ZnSnAsSb (Cc), Hg substituting for Zn, 1 in 8 by r2SCAN+D3(BJ) → calculated gap between filled and empty levels 0.074 eV